First-principles data

At the r²SCAN level, Zr₄MnN₂ [Cmcm] shows a net magnetization of 0.00 μB per atom. At the r²SCAN level, Sr₃YB₂₄ [Pmmm] shows a reflectivity (450 nm) of 30 %, a reflectivity (550 nm) of 25 %, a reflectivity (633 nm) of 20 % and a reflectivity (650 nm) of 19 %. According to r²SCAN, SrMg₆Zn₂ [P4/mmm] has a L* of 91, an a* of 0.00, a CIELAB b* of -3 and a C*ab of 3. According to r²SCAN+U, CaMg₃₀NiO₃₂ [P4/mmm] has an effective hole mass parallel to the ab plane of 6.1 m₀ and a mh* (∥ c) of 46 m₀.